amorphous InGaZnO_x (In/Ga/Zn molar ratio 2/1/3), In atom (bonded to 6 O; to 5 O without the defect; 3.06 Å from the defect) at an O vacancy (charge +2; the missing O was bonded to 2 In and 1 Zn; nearest metals Zn at 2.4 Å, Zn at 2.6 Å, In at 2.7 Å, In at 3.0 Å and In at 3.1 Å)
functional: DFT-r2SCAN
remark: not checked against measurements; a learned potential made the glass; without the cell's charged background, about 0.2 eV higher per unit of positive charge; with the core hole its sign may differ
initial-state In 1s binding energy relative to the average for indium in the defect-free film: 0.41 eV
ΔE_B(In 1s, initial state) with respect to the same site in the defect-free cell: 0.22 eV

bixbyite In2O3, iridium replacing indium, 6-fold O-coordinated In site, mean distance 2.18 Å, total magnetic moment 2 μB for q = +2 and 1 μB for q = +1
functional: DFT-HSE06
remark: from an extrapolated curve; such barriers missed their lab check, and real ones can be far lower
classical e⁻ capture barrier (CCD curve crossing, q_initial = +2): 0.12 eV

zincblende BAs, arsenic-on-boron antisite complexed with carbon replacing arsenic, charge -1, C3v symmetry, local vibrational mode: the 2nd highest of 4, mostly of atoms other than the defect's C, 2-fold degenerate, in a phonon gap
functional: RPBE at r2SCAN's lattice
remark: its lab check passed, but had no case like this; the cell may be too small; may depend on the cell's size and k-points
wave number within the harmonic approximation: 579 1/cm

H interstitial in amorphous In-Zn-O (In:Zn = 1:1), sample #5, 162 atoms
functional: r2SCAN + transition-state theory
remark: a learned potential made the glass; not checked against measurements
kinetic isotope effect for diffusion, D_H/D_D, at 100 °C: 1.8
kinetic isotope effect for diffusion, D_H/D_D, at 200 °C: 1.5

amorphous InGaZnO_x (In/Ga/Zn molar ratio 1/2/1), O atom (bonded to 1 In, 1 Ga and 1 Zn; 2.81 Å from the defect) at an O vacancy (charge 0; the missing O was bonded to 2 Ga and 1 Zn; nearest metals Ga at 1.6 Å, Ga at 1.9 Å, Zn at 2.6 Å, Ga at 3.0 Å and Ga at 3.1 Å)
functional: DFT-r2SCAN
remark: such values missed their lab check; a learned potential made the glass
¹⁷O quadrupolar coupling constant C_Q: 4.95 MHz
quadrupole asymmetry parameter η: 0.17

gas-phase ion-pair formation e⁻ + SnMe3(NiPr2) → SnMe3⁻ + NiPr2⁺ (rearranged) + e⁻
functional: PBE0-D3(BJ)//ωB97X-D3(BJ)
remark: not checked against measurements
minimum energy thermochemically required for the reaction at 0 K: 5.69 eV

reaction Si2Cl6* → 2 SiCl3* on Si-terminated tetragonal MoSi2(112) precovered with 3.2 PF3 per nm², surface cell area 1.24 nm²
functional: RPBE//rev-vdW-DF2
remark: an adsorbed state may be short-lived; a lower path may have been missed; only an estimate, as no saddle converged; the reactant is unbound in this method, so this means little
intrinsic activation energy of the surface step, from the adsorbed reactant: 1.41 eV

amorphous InGaZnO_x (In/Ga/Zn molar ratio 1/4/1), Zn atom (bonded to 5 O; 3.73 Å from the defect) at an O vacancy (charge +2; the missing O was bonded to 1 In, 1 Ga and 1 Zn; nearest metals Ga at 2.4 Å, Zn at 2.6 Å, In at 2.6 Å, Ga at 2.8 Å and Ga at 2.9 Å)
functional: LAK on r2SCAN geometries
remark: such values missed their lab check; a learned potential made the glass
QCC C_Q for Zn-67: -22.7 MHz

alpha-Al2O3 [R-3c], calcium replacing aluminum complexed with calcium replacing aluminum, most favourable atomic arrangement for each defect charge
functional: DFT-HSE06
remark: the supercell may bias an open shell's anisotropy; not checked against measurements
formation enthalpy change ΔH_f of the defect (q = -1, E_F = E_VBM) at -1.5% hydrostatic volumetric strain: 582 meV
formation enthalpy change ΔH_f of the defect (q = -1, E_F = E_VBM) at +1.5% hydrostatic volumetric strain: -575 meV
E_form(ε_biax = -2%) − E_form(ε_biax = 0), (001) plane, q = -1, E_F = E_V: 1439 meV
E_form(ε_biax = +2%) − E_form(ε_biax = 0), (001) plane, q = -1, E_F = E_V: -1622 meV
E_form(ε = -1%) − E_form(ε = 0), uniaxial σ ∥ [100], q = -1, E_F = E_V, lowest-energy orientation: 208 meV
E_form(ε = +1%) − E_form(ε = 0), uniaxial σ ∥ [100], q = -1, E_F = E_V, lowest-energy orientation: -341 meV

Mg substituting for Cu at the coincidence interface of Al-terminated θ-CuAl2(001) with two sheets of graphene, one solute atom per 1.08 nm², matched at 3:20 surface cells, rotated by 15°, graphene strained by 3.5% and -0.4%
functional: r2SCAN+rVV10
remark: the same calculation in r2SCAN missed its lab check; an idealized interface, with no sites tried inside the graphene; a lower, rearranged form isn't counted; may depend strongly on the coverage; a lower, rearranged form on a fracture surface isn't counted
W_sep(with solute) − W_sep(clean) per solute atom (Rice-Wang, solute on the graphene fracture surface): 1.48 eV
change in the ideal work of adhesion per unit area, solute on the graphene fracture surface: 0.22 J/m2

NH2NH adsorbed on Ir(111) precovered with 7.8 Cl per nm², 1.03 nm² cell
functional: optB88-vdW//rev-vdW-DF2
remark: the same calculation in rev-vdW-DF2 missed its lab check on clean surfaces; the search may have missed a lower arrangement of the layer
ΔE_form (ref. NH3(g) and H2(g)): 0.66 eV
adsorption energy penalty vs. the clean surface (positive = weaker binding): 0.25 eV

pristine RuAl(110), ordered monolayer of the phosphonic acid C10H6F17O3P (R-PO(OH)2 → RPO3H* + ½ H2, R = 1H,1H,2H,2H-perfluorodecyl)
functional: BEEF-vdW on rev-vdW-DF2 geometries
remark: not checked against measurements; r2SCAN+rVV10's magnetism here may be an artefact; a small difference, which magnifies errors
reaction energy per additional molecule as coverage goes from 2.28 to 2.66 nm⁻² (negative if favourable): -2.8 eV
reaction energy per additional molecule as coverage goes from 2.66 to 3.19 nm⁻² (negative if favourable): -3.0 eV

vacant oxygen site near the boundary between amorphous SiO2 and the (-201) face of β-phase Ga2O3, 6.1 Å into the β-Ga2O3 from interface 1, total charge 0, reaction: the O vacancy + H2 → 2 H on its cations
functional: DFT-r2SCAN
remark: one path at one site in one model; the H2 is bound to the site; not checked against measurements
reverse activation energy: 1.63 eV

monoclinic Ga2O3, magnesium replacing gallium complexed with magnesium replacing gallium, charge 0, spin 1, on the Ga site with 4 O at a mean 1.84 Å and the Ga site with 6 O at a mean 2.00 Å, about C1 symmetry, nucleus: Ga with 4 O at 1.81 to 1.90 Å, 4.82 Å from the atom with the most spin
functional: DD-PBE0 on HSE06 geometries
⁶⁹Ga quadrupolar coupling constant C_Q: 29.9 MHz
N↑ − N↓ in the atom's Voronoi cell: -0.006 electrons

(CH3)3CNH2* → CH3C(CH2)(CH3)NH2* + H* step on an Ru(0001) slab with 3.1 Me-amd per nm² already adsorbed, 1.59 nm² cell, Me-amd: N,N'-dimethylacetamidinate
functional: RPBE//rev-vdW-DF2
TS energy vs. gas-phase reactant: 3.51 eV

C [Fd-3m], substitutional oxygen atom complexed with a substitutional oxygen atom, charge -1, Cs but nearly C2h symmetry
functional: DFT-r2SCAN
average O–C bond length (2 bonds) for the defect O atom closer to its nearest C: 1.377 Å
avg. O–C separation (2 C neighbours, O of the defect more distant from its closest C): 1.384 Å
net μ_spin: 1 Bohr magnetons

wurtzite ZnO [P63mc], Re on Zn's site, net spin 2 μB at charge +3 and 3 μB at charge +2
functional: DFT-r2SCAN
mass-weighted lattice relaxation ΔQ between the +3 and +2 charge states: 4.24 amu^½ Å
maximum displacement of any atom between the q = +3 and q = +2 geometries: 0.23 Å

beta-Si3N4 [P63/m], titanium replacing silicon complexed with a hydrogen interstitial defect, most favourable atomic arrangement for each defect charge
functional: DFT-r2SCAN
remark: not checked against measurements
lowest principal value of the elastic dipole tensor for q = -1, E_F = E_VBM (positive = expansive): 9.2 eV
middle eigenvalue of the elastic dipole tensor, charge state -1, E_F at the valence band maximum (positive for lattice expansion): 16.9 eV
largest principal elastic dipole component, q = -1, Fermi level referenced to and set at the VBM (positive sign for lattice dilation): 21.6 eV

Ti [P63/mmc], substitutional chromium atom
functional: optB86b-vdW on r2SCAN geometries
magnetic moment on the Cr atom: 2.35 Bohr magnetons

a-SiOC with 9% C and no H, with a single Ir interstitial, charge state 0, averaged over cells
functional: DFT-r2SCAN
remark: not checked against measurements; the glass is a bond-switching model
effective migration barrier over 10 Å, measured from the lowest site: 2.54 eV

the reaction NiCl2* + SiCl3* → NiCl* + SiCl4* on Ni/Si-terminated NiSi(010) (axes b < a < c)
functional: harmonic transition-state theory on rev-vdW-DF2
remark: this method missed its lab check on barriers
base-10 logarithm of the per-site forward rate constant in s⁻¹ at 200 °C and unit coverages: 5.1
base-10 logarithm of the per-site forward rate constant in s⁻¹ at 300 °C and unit coverages: 6.6
base-10 logarithm of the per-site forward rate constant in s⁻¹ at 400 °C and unit coverages: 7.7
log10 of the site-normalized backward rate constant in s⁻¹ at unit coverages, 300 °C: 13.1

reaction Al(N(CH3)2)2(Me-amd)* → Al(N(CH3)2)2* + Me-amd* on Al/Cu-terminated θ-CuAl2(101), Me-amd: N,N'-dimethylacetamidinate
functional: harmonic transition-state theory on rev-vdW-DF2
remark: this method missed its lab check on barriers; the surface itself rearranges
log10 k_fwd (s⁻¹) at 200 °C: 8.7
log10 k_fwd (s⁻¹) at 300 °C: 9.7
log10 k_fwd (s⁻¹) at 400 °C: 10.4
log10 of the site-normalized backward rate constant in s⁻¹ at unit coverages, 300 °C: 9.7
log10 γ at 300 °C, γ = reaction probability per gas-surface collision: 0.0

amorphous InGaZnO_x (In/Ga/Zn molar ratio 2/1/1), O atom (bonded to 1 In, 2 Ga and 1 Zn at 1.96 to 2.16 Å), defect-free, melt-quenched sample 8
functional: DFT-r2SCAN
remark: such values missed their lab check; a learned potential made the glass; the sign means little, as η is near 1
¹⁷O quadrupolar coupling constant C_Q: -1.42 MHz
quadrupole asymmetry parameter η: 0.95

In-Zn-O in the amorphous phase (In:Zn at. ratio 2:1), H atom (of a hydroxyl; nearest O at 0.992 and 1.73 Å; its O has In at 2.13 Å (which has 6 O), In at 2.16 Å (6 O)) at interstitial H (charge +1; as a hydroxyl; nearest metals In at 2.6 Å, In at 2.7 Å, In at 3.0 Å, In at 3.1 Å and In at 3.1 Å)
functional: LAK on r2SCAN geometries
remark: such values missed their lab check, which had only other elements; a learned potential made the glass; includes a lasting rearrangement of the glass
²H quadrupolar coupling constant (C_Q): 0.213 MHz
quadrupole asymmetry parameter η: 0.06